Simulation summary

Within r2SCAN+SOC, the (11-20) surface of WB2 (R-3m) (9.0 Å film) is found to have a work function of 4.97 eV. The (100) surface of Ti5IrGa2 (I4/mmm) (4.5 Å film) was studied in r2SCAN, where its work function equals 4.58 eV. Within r2SCAN, the (110) surface plane of MnTa3 (P4/mmm, #123) (film 6.6 angstroms in thickness) is found to have a work function of 4.67 eV. Within LDA, the (100) surface plane of Ge2Ni2Zr (P4/nmm, #129) (film 3.8 angstroms in thickness) is found to have a work function of 4.72 eV.